DFT results

clean AlN(101̄0), surface Al atom (bonded to 3 N, and to O of the adsorbate; 0.1 Å below the adsorbate-free surface's top heavy atom) beside intact adsorbed EtOH, coverage 1.08 × 10¹⁴ cm⁻²; r²SCAN ΔSCF on r²SCAN+rVV10 geometries (remark: its lab check passed, but had no case like this; at best metastable, as a reacted form is lower); core-level Al 2p3/2 binding-energy shift (relative to the substrate's own line) 0.62 eV; initial-state part of the Al 2p3/2 shift (relative to the substrate's own line) 0.37 eV; final-state (screening) part of the Al 2p3/2 shift (relative to the substrate's own line) 0.25 eV
adsorbate-free Cu(111), one impact of a neutral 15 eV Ar atom, normally incident on a substrate at 0 K, aimed 0.1 Å off the outermost copper atom, along a line 0.10 Å from top-layer copper and 1.36 Å from copper 2.1 Å beneath the top, when the projectile experiences its largest force; RPBE on r²SCAN geometries (remark: not checked against measurements; one trajectory, not a mean); potential energy (relative to the slab at rest and the projectile far away) 10.97 eV
amorphous Si₃N₄ with 4.3×10¹⁴ cm⁻² NH₂ and 4.3×10¹⁴ cm⁻² NH, reaction [CH3O3S]* + Ru(tmm)(CO)3 → [CH3O3S]Ru(tmm)(CO)2* + CO (Ru(tmm)(CO)3 = tricarbonyl(trimethylenemethane)ruthenium) at a full inhibitor layer of methanesulfonic acid (bound by MeSO3H + NH2* → CH3SO3* + NH3; 3.4 per nm²), less one molecule per cell,, 1.16 nm² surface unit cell; ωB97M-V//r²SCAN+rVV10 (remark: not checked against measurements; an unconfirmed saddle; its edge-sharing tetrahedra may be unusually reactive; one patch of a glass that a learned potential made; the slab has a lower form); transition-state energy (relative to the separated reactants) 1.08 eV; activation barrier (from the adsorbed state) 1.79 eV
zinc blende SiGe, boron in an interstitial position, ordered compound, not a random alloy, M_tot(q = 0) = 1 μB, M_tot(q = -1) = 0 μB, q = 0 in a local, not global, energy minimum; HISS (remark: one charge is never the lowest (negative U); such values missed their lab check); relaxation energy (charge 0, from the geometry of charge -1) 0.30 eV; Huang Rhys factor (charge 0, from the geometry of charge -1) 24; effective phonon energy (charge 0, along the 0/-1 configuration coordinate) 12 meV; relaxation energy (charge -1, from the geometry of charge 0) 0.36 eV; Huang Rhys factor (charge -1, from the geometry of charge 0) 26; effective phonon energy (charge -1, along the 0/-1 configuration coordinate) 14 meV